formula, space group, case, method, remark, calculated band gap [eV], experimental value
Sc4PdIn3, "P4/mmm, tetragonal", "(110) slab, 11.6 Å slab", r²SCAN+D3(BJ), -, 0.0, -
Mg4Au2In, "R-3m, rhombohedral", -, HISS, -, 0.0, -
Ni10PbSiAs2, "I4/mmm, tetragonal", -, vdW-DF, -, 0.0, -
ordered Zr0.5Ti1.5N, "Amm2, orthorhombic", -, DFT-PBEsol, -, 0.0, -
Ag2CdSiS2Se2, "Fmm2, orthorhombic", -, B3LYP, -, 1.9, -
La3Cu, "Imm2, orthorhombic", "(100) slab, 5.4 Å slab", BEEF-vdW, -, 0.0, -
MoNiB2, -, "(001)-oriented film, approximately 13 Å thick, indexed in the ordered unit cell, with Pt on the outermost Ni sites", HSE12, -, 0.0, -
Ni2AuSn2, "P3m1, trigonal", "(11-20) slab, 6.4 Å slab", r²SCAN+rVV10, -, 0.0, -
Cs2InBiI6, "Fm-3m, cubic", -, DFT-PBEsol, doubtful: the gap is so narrow that the bands may be crossed or inverted, 0.1, -
SrRhZn, "P4/nmm, tetragonal", "(100) slab, 11.2 Å slab", DFT-HSE06, -, 0.0, -
MgHgZnS3, "Imm2, orthorhombic", "(010) slab, 8.0 Å slab", DFT-HSE06, -, 2.5, -
ordered Cs0.25Li0.75TaS3, "Im-3, cubic", -, DFT-PBEsol, doubtful: the gap is so narrow that the bands may be crossed or inverted, 0.1, -
TaVMn2Co4, P4/mmm, -, PBEsol+DMFT, -, 0.0, -
YScPd2, Fm-3m, -, DFT-HSE06, -, 0.0, -
CePtIn, "P-62m, hexagonal", -, TM, -, 0.0, "band gap 0 eV (a metal, no gap)"
Mo2CoNi2Si4, P-3m1, "(10-10) surface, 6.5 Å film", HSEsol, -, 0.0, -